Compound; Symmetry; Functional; Bulk elastic modulus [GPa]
BiBO3; P63; DFT (r2SCAN); 67
CsBiO2; No. 57; r2SCAN+rVV10; 18
YZrPt2; No. 38; DFT (r2SCAN); 140
Nb5H4S2; No. 139; DFT (PBEsol); 168